monoclinic MnSc2S4 (space group C2/m); DFT (r2SCAN); shear modulus G 36.3 GPa; Young's modulus of elasticity 92.1 GPa; Poisson's coefficient ν 0.27; calculated density 3.20 g cm⁻³; modulus of hydrostatic compression 65.3 GPa; universal anisotropy factor A_U 0.46; vs observed: MnSc2S4 (spinel, Fd-3m): density = 3.03 g/cm³ (X-ray density, X-ray diffraction)
YAB (YAl3(BO3)4) (space group R32); DFT (r2SCAN); shear modulus G 91.6 GPa; Young's modulus of elasticity 239 GPa; Poisson's coefficient ν 0.31; calculated density 3.74 g cm⁻³; modulus of hydrostatic compression 196 GPa; universal anisotropy factor A_U 0.79; vs observed: density = 3.7 g/cm³
tetragonal MgGa2Te4 (space group I-4); r²SCAN+rVV10; shear modulus G 17.3 GPa; Young's modulus of elasticity 43.9 GPa; Poisson's coefficient ν 0.27; calculated density 5.01 g cm⁻³; modulus of hydrostatic compression 31.8 GPa; universal anisotropy factor A_U 1.1
triclinic TiGeSe3 (space group P-1); r²SCAN+rVV10; shear modulus G 21.4 GPa; Young's modulus of elasticity 53.6 GPa; Poisson's coefficient ν 0.25; calculated density 5.15 g cm⁻³; modulus of hydrostatic compression 29.8 GPa; universal anisotropy factor A_U 3.3
VTe4 (space group P4/mcc); r²SCAN+rVV10; shear modulus G 21.5 GPa; Young's modulus of elasticity 53.7 GPa; Poisson's coefficient ν 0.25; calculated density 6.35 g cm⁻³; modulus of hydrostatic compression 35.6 GPa; universal anisotropy factor A_U 2.5
cubic La3GaN (space group Pm-3m); r²SCAN+rVV10; shear modulus G 45.7 GPa; Young's modulus of elasticity 113 GPa; Poisson's coefficient ν 0.24; calculated density 6.45 g cm⁻³; modulus of hydrostatic compression 72.3 GPa; universal anisotropy factor A_U 0.15
rhombohedral InAlO3 (space group R-3); DFT (r2SCAN); shear modulus G 97.6 GPa; Young's modulus of elasticity 254 GPa; Poisson's coefficient ν 0.30; calculated density 6.00 g cm⁻³; modulus of hydrostatic compression 209 GPa; universal anisotropy factor A_U 0.53
tetragonal ScPd2Pt (space group P4/mmm); DFT (r2SCAN); shear modulus G 75.0 GPa; Young's modulus of elasticity 197 GPa; Poisson's coefficient ν 0.32; calculated density 12 g cm⁻³; modulus of hydrostatic compression 178 GPa; universal anisotropy factor A_U 0.58
tetragonal YNb2Si2 (space group I4/mmm); DFT (r2SCAN); shear modulus G 50.8 GPa; Young's modulus of elasticity 136 GPa; Poisson's coefficient ν 0.34; calculated density 5.83 g cm⁻³; modulus of hydrostatic compression 137 GPa; universal anisotropy factor A_U 11
orthorhombic Sr2AgGeSi2 (space group Fmmm); DFT (r2SCAN); shear modulus G 44.8 GPa; Young's modulus of elasticity 107 GPa; Poisson's coefficient ν 0.20; calculated density 4.68 g cm⁻³; modulus of hydrostatic compression 57.1 GPa; universal anisotropy factor A_U 0.50
tetragonal Y2ScIn9 (space group P4/mmm); DFT (r2SCAN); shear modulus G 27.1 GPa; Young's modulus of elasticity 70.9 GPa; Poisson's coefficient ν 0.31; calculated density 7.26 g cm⁻³; modulus of hydrostatic compression 61.5 GPa; universal anisotropy factor A_U 0.01
Nb2NiAs (space group P21/m); DFT (r2SCAN); shear modulus G 94.4 GPa; Young's modulus of elasticity 246 GPa; Poisson's coefficient ν 0.30; calculated density 8.63 g cm⁻³; modulus of hydrostatic compression 205 GPa; universal anisotropy factor A_U 0.35